Calculated properties

Task: estimate the transition-state theory on rev-vdW-DF2//r²SCAN+rVV10 result for (cyclopentadienyl)trimethoxohafnium adsorbed on Ru(0001) (clean surface) (1.01 nm² supercell) (remark: this method missed its lab check on desorption).
Answer: Arrhenius Ea for molecular desorption at 250 °C 2.32 eV, log10(k_des/s⁻¹) for molecular desorption at 150 °C -4.7, log10(k_des/s⁻¹) for molecular desorption at 250 °C 0.6, log10(k_des/s⁻¹) for molecular desorption at 350 °C 4.2 and log10(k_des/s⁻¹) for molecular desorption at 450 °C 6.7

Task: estimate the transition-state theory on r²SCAN+rVV10 result for tetrakis(dimethylamido)hafnium adsorbed on a-Si3N4 with 4.3 F/nm² and 4.3 NH/nm² (1.16 nm² supercell) (remark: not checked against measurements; one patch of a glass that a learned potential made; the slab has a lower form).
Answer: Arrhenius Ea for molecular desorption at 250 °C 1.24 eV, log10(A_des / s⁻¹) for molecular desorption at 250 °C 21.9, log10(k_des/s⁻¹) for molecular desorption at 150 °C 7.1, log10(k_des/s⁻¹) for molecular desorption at 250 °C 10.0 and log10(k_des/s⁻¹) for molecular desorption at 350 °C 11.9

Task: estimate the transition-state theory on optB88-vdW//r²SCAN+rVV10 result for triethylaluminium adsorbed on bare W(110) (1.13 nm² cell) (remark: not checked against measurements; a lower, reacted state exists).
Answer: Arrhenius Ea for molecular desorption at 250 °C 2.13 eV, log10(k_des/s⁻¹) for molecular desorption at 150 °C -5.3, log10(k_des/s⁻¹) for molecular desorption at 250 °C -0.4, log10(k_des/s⁻¹) for molecular desorption at 350 °C 2.8 and log10(k_des/s⁻¹) for molecular desorption at 450 °C 5.2

Task: estimate the transition-state theory on ωB97M-V//r²SCAN+rVV10 result for trichloro(cyclopentadienyl)hafnium adsorbed on a full inhibitor layer of acetic acid (bound by AcOH + OH* → C2H3O2* + H2O; 3.4 per nm²) on amorphous SiO2 with 4.1×10¹⁴ OH/cm² (1.45 nm² supercell) (remark: not checked against measurements; one patch of a glass that a learned potential made; the slab has a lower form; with estimated vibrations).
Answer: Arrhenius Ea for molecular desorption at 250 °C 0.95 eV, log10(k_des/s⁻¹) for molecular desorption at 150 °C 8.1, log10(k_des/s⁻¹) for molecular desorption at 250 °C 10.3 and log10(k_des/s⁻¹) for molecular desorption at 350 °C 11.8

Task: estimate the transition-state theory on optB88-vdW//r²SCAN+rVV10 result for pivalic acid adsorbed on amorphous HfO2 with 6.7×10¹⁴ OH/cm² (1.19 nm² supercell) (remark: not checked against measurements; one patch of a glass that a learned potential made).
Answer: Arrhenius Ea for molecular desorption at 250 °C 1.51 eV, log10(k_des/s⁻¹) for molecular desorption at 150 °C 0.2, log10(k_des/s⁻¹) for molecular desorption at 250 °C 3.7, log10(k_des/s⁻¹) for molecular desorption at 350 °C 6.0 and log10(k_des/s⁻¹) for molecular desorption at 450 °C 7.6

Task: estimate the transition-state theory on r²SCAN+rVV10 result for bis(ethylcyclopentadienyl)ruthenium adsorbed on a full inhibitor layer of ethanol (bound by EtOH + OH* → C2H5O* + H2O; 5.4 per nm²), less one molecule per cell, on amorphous Al2O3 with 7.2×10¹⁴ OH/cm² (1.11 nm² supercell) (remark: not checked against measurements; one patch of a glass that a learned potential made; the slab has a lower form; with estimated vibrations).
Answer: Arrhenius Ea for molecular desorption at 250 °C 0.75 eV, log10(A_des / s⁻¹) for molecular desorption at 250 °C 18.2, log10(k_des/s⁻¹) for molecular desorption at 150 °C 9.3, log10(k_des/s⁻¹) for molecular desorption at 250 °C 11.0 and log10(k_des/s⁻¹) for molecular desorption at 350 °C 12.2

Task: estimate the transition-state theory on r²SCAN+rVV10 result for bis(ethylcyclopentadienyl)ruthenium adsorbed on a full inhibitor layer of acetylacetone (enol) (bound by Hacac → C5H7O2* + ½ H2; 3.3 per nm²) on Mo(110) (clean surface) (1.54 nm² supercell) (remark: not checked against measurements; with estimated vibrations).
Answer: Arrhenius Ea for molecular desorption at 250 °C 0.56 eV, log10(A_des / s⁻¹) for molecular desorption at 250 °C 18.2, log10(k_des/s⁻¹) for molecular desorption at 150 °C 11.5 and log10(k_des/s⁻¹) for molecular desorption at 250 °C 12.8